* Fe2Co3Ni3 (P-4m2): DFT-PBE magnetic moment 1.48 μB/atom
* VSSe, 2D sheet: DFT-PBEsol magnetic moment 0.26 μB/atom